Calculated properties

| Compound | System | Theory | Shortest Ge-Mo distance from the solute [Å] | Bader charge of the Ge solute [e] | Voronoi volume of the Ge solute [Å³] |
|---|---|---|---|---|---|
| germanium solute at the Σ5 (210)[001] coincidence-site-lattice symmetric tilt boundary in bcc molybdenum | preferred segregation site, areal solute density 1/0.89 nm⁻² | r²SCAN | 2.54 | -0.69 | 14.8 |